Calculated properties

At the DFT (PBEsol) level, monoclinic Hg2LuNaO4 (space group C2/m) shows a wavenumber of the most intense Raman band in the region above 50 cm⁻¹ of 689 cm⁻¹, a Raman scattering efficiency of the strongest peak above 50 cm⁻¹ of 2135.6 10⁻⁹ per cm and steradian, a total Raman scattering efficiency above 50 cm⁻¹ (excluding LO modes) of 3130.5 10⁻⁹ per cm and steradian, a Raman peak area ratio A_strongest/A_total for non-LO modes above 50 cm⁻¹ of 68 % and a frequency of the highest optical mode at q = 0 neglecting LO–TO splitting of 689 cm⁻¹. At the DFT (PBEsol) level, tetragonal TiMgNaRbO4 (space group I-4) shows a wavenumber of the most intense Raman band in the region above 50 cm⁻¹ of 759 cm⁻¹, a Raman scattering efficiency of the strongest peak above 50 cm⁻¹ of 83.6 10⁻⁹ per cm and steradian, a total Raman scattering efficiency above 50 cm⁻¹ (excluding LO modes) of 216.4 10⁻⁹ per cm and steradian, a Raman peak area ratio A_strongest/A_total for non-LO modes above 50 cm⁻¹ of 39 % and a frequency of the highest optical mode at q = 0 neglecting LO–TO splitting of 759 cm⁻¹.